Computed values

r²SCAN gives cubic Cr3B7O13Br a net magnetic moment μ of 0.00 Bohr magnetons per atom.